- trigonal B3P3N8 in P31c: DFT-HSE06 ΔH_f -0.65 eV per atom
- monoclinic Bi2SiS5 in P2_1/c: r2SCAN+rVV10 ΔH_f -0.54 eV per atom
- trigonal ThAg2P2 in P-3m1: DFT-r2SCAN ΔH_f -0.77 eV per atom
- tetragonal Mg2Cr5C3 in I4/mmm: DFT-r2SCAN ΔH_f 0.17 eV per atom
- orthorhombic Ta2VN5 in Cmc2_1: DFT-r2SCAN ΔH_f -1.08 eV per atom
- orthorhombic La2PdAgBi4 in Pccm: r2SCAN+rVV10 ΔH_f -0.74 eV per atom
- monoclinic GaAlTeSe2 in Cc: r2SCAN+rVV10 ΔH_f -0.69 eV per atom
- monoclinic Cu3As2 in C2/m: r2SCAN+rVV10 ΔH_f 0.01 eV per atom
- orthorhombic ordered GeSe0.8S0.2 in Pnma: HSE06+D3 ΔH_f -0.27 eV per atom
- orthorhombic NiPd8In3 in Fmmm: DFT-r2SCAN ΔH_f -0.44 eV per atom
- rhombohedral Hf2PNSe in R-3m: r2SCAN+rVV10 ΔH_f -1.58 eV per atom
- tetragonal ordered In0.5Ga0.5O in I-4m2: DFT-r2SCAN ΔH_f -1.48 eV per atom
- orthorhombic CdFe4V2O12 in Cmce: r2SCAN+U ΔH_f -1.86 eV per atom
- monoclinic CuHfVO5 in C2/m: DFT-r2SCAN ΔH_f -2.56 eV per atom
- monoclinic Ag4Cu5O10 in P2/m: DFT-r2SCAN ΔH_f -0.47 eV per atom
- Pb3TiO4 in Pm: r2SCAN+U+rVV10 ΔH_f -1.85 eV per atom
- monoclinic GeW2O6 in P2_1/c: DFT-r2SCAN ΔH_f -1.98 eV per atom
- orthorhombic NiTh5N4 in Cmcm: DFT-r2SCAN ΔH_f -1.44 eV per atom
- monoclinic Co2Zr2TaN5 in Pc: DFT-r2SCAN ΔH_f -0.98 eV per atom
- Rb5ZnGeBr3 in C2/c: DFT-r2SCAN ΔH_f -1.21 eV per atom
- monoclinic molybdenum pentoxide in C2/m: r2SCAN+U ΔH_f -1.91 eV per atom
- cubic CsMnIrH6 in P2_13: DFT-r2SCAN ΔH_f -0.33 eV per atom
- orthorhombic YCu2Si in Cmcm: DFT-r2SCAN ΔH_f -0.54 eV per atom
- monoclinic Ti2SnO5 in C2/c: r2SCAN+rVV10 ΔH_f -2.87 eV per atom
- monoclinic Co2GeTe5 in P2_1/c: r2SCAN+rVV10 ΔH_f 0.03 eV per atom
- BaCI in P-3m1: SCAN ΔH_f -0.96 eV per atom
- trigonal Co2RhSi in P-3m1: DFT-r2SCAN ΔH_f -0.43 eV per atom
- orthorhombic TaFeSi in Ama2: DFT-r2SCAN ΔH_f -0.51 eV per atom
- trigonal InTiN2 in P3: DFT-r2SCAN ΔH_f -0.91 eV per atom
- orthorhombic CoNi8 in Cmcm: DFT-r2SCAN ΔH_f 0.04 eV per atom
- LiBa2BiO in P4/mmm: r2SCAN+rVV10 ΔH_f -1.68 eV per atom
- Nb2InSn in Cm: DFT-r2SCAN ΔH_f -0.09 eV per atom